Simulation summary

Crystal & Symmetry & Functional & Colour CIELAB (L*) & Colour CIELAB (a*) & Colour CIELAB (b*) & Colour CIELAB (C*) \\
\hline
intermetallic Mg$_{4}$PdPt$_{5}$ & Pmmm, no. 47 & r²SCAN & 82 & -2 & 4 & 5 \\